According to r2SCAN+rVV10, MgIn2Te4 (magnesium indium telluride) in R-3m, #166 has a computed energy band gap of 0.60 eV.